Calculated properties

## HfZr₂S₃Se₃, atomically thin sheet
DFT (PBEsol) results
EA: 5.20 eV

## HfNb₂TiO₈ [Imm2, no. 44], (1 0 0) face, 10.1 Å thick layer
SCAN+rVV10 results
near-Fermi-level density of states (DOS, window half-width ≈ 0.2 eV): 0.432 states/eV per atom

## KBiSSe [R3m, no. 160]
r2SCAN+rVV10 results
remark: doubtful
directionally averaged hole effective mass (harmonic mean): 1.609 m₀

## Pd₃Cu₃In₂ [Pmmm, no. 47]
GAM results
near-Fermi-level density of states (DOS, window half-width ≈ 0.4 eV): 0.321 states/eV per atom

## SrZn₃ [C2/m, no. 12]
r2SCAN meta-GGA results
lattice parameter a: 9.819 Å
b-axis length: 5.647 Å
c lattice constant: 9.353 Å

## Hf₂TlC MAX phase
HSE06 hybrid DFT results
near-Fermi-level density of states (DOS, window half-width ≈ 0.2 eV): 0.209 states/eV per atom

## In2Sn5 [Immm], (100) surface, 8.4 Å film
HSE06 hybrid DFT results
near-Fermi-level density of states (DOS, window half-width ≈ 0.2 eV): 0.386 states/eV per atom

## tricopper silicide [P6₃/mmc, no. 194], (0001) face, 4.1 Å thick layer
PBEsol+D3(BJ)-ATM results
specific surface energy: 1.97 J m-2

## CuAs₂Se [P3m1, no. 156]
rVV10 results
lattice parameter a: 3.837 Å
c lattice constant: 7.034 Å

## Nb₂In₅ [P4/mbm, no. 127]
r2SCAN meta-GGA results
lattice parameter a: 10.09 Å
c lattice constant: 2.978 Å
ρ_calc: 8.329 g/cm³
mean nearest-neighbour distance: 2.973 Å
shortest interatomic distance: 2.965 Å

## Li₅CuO₄ [C2/m, no. 12]
TM results
electron band mass: 1.15 m₀

## TiPt₅ [Cmmm, no. 65], (1 0 0) face, 7.7 Å thick layer
HISS results
computed band-gap energy: 0.00 eV

## cubic perovskite strontium nickelate, Zn substitutional on Ni, 1/8 substitution
r2SCAN meta-GGA results
substitutional energy: -0.11 eV

## Cu₃Al [Pmmn, no. 59], Na substitutional on Al, x_Na = 25%
WC results
near-Fermi-level density of states (DOS, window half-width ≈ 0.4 eV): 0.302 states/eV per atom

## BaSrAu4 [P6/mmm], (11-20) surface, 9.5 Å film
PET-OMat-S (machine-learned potential) results
specific surface energy: 0.57 J m-2

## CdZn₃S₄ [R3m, no. 160], (112̄0) face, 7.7 Å thick layer
DFT (PBEsol) results
ionisation energy: 6.11 eV

## HfFeRhAl, (110) film, about 9 Å thick, with Ga for the outermost Al
DFT (PBEsol) results
net magnetic moment μ: 0.18 μB/atom

## Ag9Cu [C2/m]
DFT (PBEsol) results
ΔHf: 0.03 eV per atom

## GaAl₃N₂As₂ [P3m1, no. 156], Si substitutional on As (next to 4 Al), 1/8 substitution
BEEF-vdW results
near-Fermi-level density of states (DOS, window half-width ≈ 0.4 eV): 0.146 states/eV per atom

## Ba₂SrSb₂ [P3̄m1, no. 164]
HSE06 hybrid DFT results
remark: doubtful: it includes the strain energy of another functional's geometry
ΔHf: -1.17 eV per atom

## SrAg3Ga2 [C2/m]
PET-OMat-S (machine-learned potential) results
incompressibility: 52 GPa

## Mg₂WRh₃ [P4/mmm, no. 123], Au substitutional on Rh (next to 8 Mg and 4 Rh), 1/12 substitution
r2SCAN+SOC results
near-Fermi-level density of states (DOS, window half-width ≈ 0.4 eV): 0.544 states/eV per atom

## BaMoF₆ [R3̄m, no. 166], (112̄0) face, 7.5 Å thick layer
r2SCAN+D3(BJ)-ATM results
specific surface energy: 0.19 J m-2

## InGa₃As₃Sb [R3m, no. 160], neutral missing In atom, 32-atom cell, μi = μi(pure element)
DFT (PBEsol) results
formation enthalpy: 0.48 eV